Calculated properties

| compound | symmetry | method | bulk modulus [GPa] |
|---|---|---|---|
| Sr2IrRhIn4 | Amm2, no. 38 | GGA-PBEsol | 62 |
| YScIn2N4 | P4mm, no. 99 | PET-OMAD-S (machine-learned potential) | 167 |
| Y2Sc2Si2N | I4/mmm, no. 139 | GGA-PBEsol | 103 |
| ordered Sn0.25Si0.375Ge0.375 | Pm, no. 6 | GFN1-xTB (tight binding) | 74 |